Calculated properties

When Fe3OCl6 (P-1) is calculated with r²SCAN+U+rVV10, the net magnetic moment is 0.00 μB per atom.
When Zr3OS (Cmcm) is calculated with PBE, the net magnetic moment is 0.00 μB per atom.
When hexagonal ScNbMn2Si2 (P-62m) is calculated with r2SCAN, the net magnetic moment is 0.00 μB per atom.
When In4SbAs3 (I-42m) is calculated with r2SCAN, the net magnetic moment is 0.00 μB per atom.
We ran r²SCAN+rVV10 on rhombohedral PtI2 (R-3) and found that its net magnetic moment is 0.00 μB per atom.
When tetragonal ThOs2Si2 (I4/mmm) is calculated with r²SCAN+rVV10, the net magnetic moment is 0.00 μB per atom.
When EuFe2Ge2 (I4/mmm) is calculated with r2SCAN, the net magnetic moment is 0.26 μB per atom.
When Ca2Rh5B4 (Fmmm) is calculated with PBE, the net magnetic moment is 0.00 μB per atom.